1. tetragonal Y$_5$Bi$_3$ in I4/mmm, #139: r²SCAN+rVV10 (remark: the magnetic order is undecided) magnetic moment 0.12 μB/atom
2. orthorhombic Li$_2$AuTaTe$_4$ in I222, #23: r²SCAN+rVV10 magnetic moment 0.00 μB/atom
3. tetragonal cadmium thiogallate in P$\bar{4}$2c, #112: r2SCAN magnetic moment 0.00 μB/atom
4. rhombohedral CsRh$_3$PbTe$_2$ in R$\bar{3}$m, #166: r2SCAN magnetic moment 0.18 μB/atom